Task: estimate the rev-vdW-DF2 result for the band of the O-H stretch of weakly hydrogen-bonded OH bonded to Si (the lower in wavenumber of 2 such; 2 modes per cell) at the reacting site before the step O-H* + Mo(NtBu)2(NMe2)2 → O-Mo(NtBu)2(NMe2)* + HNMe2 on hydroxylated (101) face of α-cristobalite SiO₂ with 4.9 OH nm⁻² present as single silanols (1.6 nm² cell) (remark: not checked against measurements).
Answer: out-of-plane IR intensity per cell 33 km/mol

Q: What does rev-vdW-DF2 give for the band of the bend of CH bonded to two C and Ru (the 5th highest in wavenumber of 6 such; 2 modes per cell) at the reacting site after the step RuCp2 → Ru(C5H5)* + C5H5* on bare Al(111) (1.1 nm² cell) (remark: not checked against measurements; the product may have lower forms)?
A: The out-of-plane IR intensity per cell is 0.1 km/mol.

Q: What does rev-vdW-DF2 give for the band of the antisymmetric N-C stretch of CH3 bonded to N (mixed with the rock of CH3 bonded to N; 2 modes per cell) at the reacting site after the step N-H* + HfCp(NMe2)3 → N-Hf(C5H5)(NMe2)2* + HNMe2 on β-Si₃N₄(0001) with 6.0 NH₂/nm² and 6.0 NH/nm² (1.5 nm² cell) (remark: not checked against measurements; the product may have lower forms)?
A: The out-of-plane IR intensity per cell is 23 km/mol.

Q: What does r2SCAN+rVV10 give for the band of the wag of SiH2 bonded to two O (mixed with the antisymmetric Si-O stretch of O bonded to Ga and Si; one mode per cell) at the reacting site after the step O-H* + O-SiH2(NHtBu)* → (O)2SiH2* + tBuNH2 (earlier: SiH2(NHtBu)2 binds at O-H and loses NHtBu as tBuNH2) on a-InGaZnO₄ surface at a coverage of 6.9 OH/nm² (1.2 nm² cell) (remark: not checked against measurements; one small patch, and a learned potential made the glass; the product may have lower forms)?
A: The out-of-plane IR intensity per cell is 0.5 km/mol.